Simulation summary

We ran optB88-vdW on Hf5IrGa2 in I4/mmm and found that its density of states within about 0.2 eV of the Fermi level is 0.821 states/eV per atom.

When PtNi3SiGe in P-6m2 (on the lattice of CoNi3SiGe) is calculated with HSE06, the density of states within about 0.2 eV of the Fermi level is 0.308 states/eV per atom.

When MoPd5 in P-62m is calculated with r2SCAN, the density of states within about 0.2 eV of the Fermi level is 0.936 states/eV per atom, the shear modulus (Hill average) is 55.74 GPa, the Young's modulus (Hill average) is 153.9 GPa, the elastic constant C11 is 311.8 GPa, the elastic constant C12 is 175.1 GPa and the elastic constant C13 is 146.0 GPa.

When Ge3Pb3C4 in R3m is calculated with r2SCAN, the density of states within about 0.2 eV of the Fermi level is 0.307 states/eV per atom.

We ran SCAN+rVV10 on sodium titanium disulfide in P-3m1 (external pressure of 10 GPa) and found that its density of states within about 0.2 eV of the Fermi level is 0.487 states/eV per atom and its mean Fermi velocity is 3.822 10⁵ m/s.

When dititanium carbide in P-3m1 is calculated with HSE06, the density of states within about 0.2 eV of the Fermi level is 0.443 states/eV per atom and the mean Fermi velocity is 4.068 10⁵ m/s.

We ran PBEsol on ZrNiAuSi2 in I-4m2 (lattice fixed to that of ZrNiCuSi2) and found that its density of states within about 0.2 eV of the Fermi level is 0.333 states/eV per atom, its shear modulus (Hill average) is 87.50 GPa, its Young's modulus (Hill average) is 236.0 GPa, its elastic constant C11 is 322.3 GPa, its elastic constant C12 is 199.1 GPa and its elastic constant C13 is 228.9 GPa.

We ran r2SCAN on TiSiGe in Fdd2 (+1% uniaxial strain along [100]) and found that its density of states within about 0.2 eV of the Fermi level is 0.339 states/eV per atom and its uniaxial stress, positive in tension is 2.379 GPa.

We ran r2SCAN on molybdenum diarsenide in Cmc21 (external pressure of 6 GPa) and found that its density of states within about 0.2 eV of the Fermi level is 0.163 states/eV per atom.

When B11 TiAu (+3% biaxial strain in (110), no Poisson relaxation) is calculated with TM, the density of states within about 0.2 eV of the Fermi level is 0.553 states/eV per atom, the mean Fermi velocity is 3.859 10⁵ m/s, the energy relative to the unstrained cell is 31.54 meV/atom and the mean in-plane stress, positive in tension is 10.00 GPa.

We ran r2SCAN on Ir4Rh5Ni in P4/mmm (-1.5% [001] uniaxial strain) and found that its density of states within about 0.2 eV of the Fermi level is 1.183 states/eV per atom, its energy relative to the unstrained cell is 3.038 meV/atom and its uniaxial stress, positive in tension is -4.808 GPa.

When V4ZnAlC2 in P-6m2 is calculated with HSE06, the density of states within about 0.2 eV of the Fermi level is 0.418 states/eV per atom.

When CsCl-type CoFe (+1.5% equibiaxial strain in (110)) is calculated with r2SCAN, the density of states within about 0.2 eV of the Fermi level is 0.326 states/eV per atom, the mean Fermi velocity is 6.819 10⁵ m/s, the spin polarisation near the Fermi level is -19.97 %, the largest spin moment on one atom is 3.119 μB, the orbital moment of the most magnetic element is 0.045 μB and the energy relative to the unstrained cell is 6.381 meV/atom. Experiment gives unstrained CoFe (Pm-3m) an ordered moment of 2.9 μB (for Fe, ordered alloy, neutron diffraction and magnetometer).

When NbMoRuCo in F-43m is calculated with LDA, the density of states within about 0.2 eV of the Fermi level is 1.524 states/eV per atom, the mean Fermi velocity is 1.921 10⁵ m/s, the spin polarisation near the Fermi level is -19.59 % and the largest spin moment on one atom is 0.211 μB.

When Na2PbSnO4 in P-6m2 is calculated with rSCAN, the density of states within about 0.2 eV of the Fermi level is 0.084 states/eV per atom.

We ran v2-sregTM on MnMo7 in P4/mmm (+0.8% equibiaxial strain in (100)) and found that its density of states within about 0.2 eV of the Fermi level is 0.770 states/eV per atom, its spin polarisation near the Fermi level is 29.53 % and its largest spin moment on one atom is 2.371 μB.

We ran LDA on Cu2Ge3 in P63/mmc (lattice fixed to that of Au2Ge3) and found that its density of states within about 0.2 eV of the Fermi level is 0.509 states/eV per atom.

We ran SCAN+rVV10 on AuAg in R-3m and found that its density of states within about 0.2 eV of the Fermi level is 0.262 states/eV per atom, its mean Fermi velocity is 13.90 10⁵ m/s and its energy relative to the P21/m structure is 15.06 meV/atom.

We ran HSE06 on LiCa2RuO6 in I4/m (remark: doubtful: the cell's symmetry or starting geometry may have kept it from a lower structure) and found that its density of states within about 0.2 eV of the Fermi level is 0.227 states/eV per atom and its spin polarisation near the Fermi level is 100 %.

When anti-ThCr2Si2-type Gd2BiO2 is calculated with MVS, the density of states within about 0.2 eV of the Fermi level is 0.127 states/eV per atom, the spin polarisation near the Fermi level is -3.99 % and the largest spin moment on one atom is 6.757 μB.

When Zr2Mo2CrC5 in R3m (+1% uniaxial strain along [0001]) is calculated with HSE06, the density of states within about 0.2 eV of the Fermi level is 0.165 states/eV per atom, the spin polarisation near the Fermi level is -8.17 % and the largest spin moment on one atom is 2.491 μB.

We ran PBEsol+SOC on Mo8Cr in I4/mmm and found that its density of states within about 0.2 eV of the Fermi level is 0.638 states/eV per atom.

We ran LDA on ordered Sr0.5Ca0.5PtAl3 in Amm2 and found that its density of states within about 0.2 eV of the Fermi level is 0.441 states/eV per atom.

We ran PBEsol on ScRh2Ga in Cmcm and found that its density of states within about 0.2 eV of the Fermi level is 0.578 states/eV per atom, its shear modulus (Hill average) is 53.11 GPa, its Young's modulus (Hill average) is 143.9 GPa, its Poisson's ratio (Hill average) is 0.355, its longitudinal speed of sound in a polycrystal is 5.192 km/s and its transverse speed of sound in a polycrystal is 2.465 km/s.

When Pt3Se4Te2 in Cm (at 1.5 GPa) is calculated with rMS-RPBEl, the density of states within about 0.2 eV of the Fermi level is 0.310 states/eV per atom.

We ran r2SCAN+D3(BJ) on rhodium dioxide in R-3m and found that its density of states within about 0.2 eV of the Fermi level is 0.928 states/eV per atom and its mean Fermi velocity is 2.101 10⁵ m/s.

We ran r2SCAN+rVV10 on MnNiSeS in Pmm2 (+2% uniaxial strain along [010]) and found that its density of states within about 0.2 eV of the Fermi level is 0.501 states/eV per atom, its mean Fermi velocity is 3.297 10⁵ m/s, its energy relative to the unstrained cell is 2.864 meV/atom and its uniaxial stress, positive in tension is 2.774 GPa.

When NiAuAgSn2 in P3m1 is calculated with PBEsol, the density of states within about 0.2 eV of the Fermi level is 0.317 states/eV per atom.

We ran PBEsol on IrAl8 in I4/mmm (external pressure of 10 GPa) and found that its density of states within about 0.2 eV of the Fermi level is 0.413 states/eV per atom.

When Sc5RhAu4 in P4/mmm is calculated with SCAN+rVV10, the density of states within about 0.2 eV of the Fermi level is 0.545 states/eV per atom.

We ran optB86b-vdW+SOC on MnFe2Ga in P4/mmm and found that its density of states within about 0.2 eV of the Fermi level is 0.863 states/eV per atom, its largest spin moment on one atom is 2.091 μB and its largest orbital moment on one atom, in size is 0.056 μB.

When FePdAl2 in P4/mmm (lattice fixed to that of FeNiAl2) is calculated with PBEsol, the density of states within about 0.2 eV of the Fermi level is 0.251 states/eV per atom and the mean Fermi velocity is 5.291 10⁵ m/s.